Computed values

* Ti3Pd3Ge2Si, (10-10) film, about 11 Å thick (on the ordered crystal's own axes): r2SCAN meta-GGA density of states within about 0.2 eV of the Fermi level 0.854 states/eV per atom
* orthorhombic IrPdGe2(100) surface in Pmn21, 3.6 Å thick: HSE06 hybrid DFT density of states within about 0.2 eV of the Fermi level 0.466 states/eV per atom
* tetragonal BaCuBiAs(100) surface in P4/nmm, 6.5 Å thick: vdW-DF2 (remark: doubtful) density of states within about 0.2 eV of the Fermi level 0.789 states/eV per atom
* Hf5Rh4Cu in P4/mmm, (110) surface, 4.6 Å film: optB88-vdW (remark: doubtful) density of states within about 0.2 eV of the Fermi level 0.731 states/eV per atom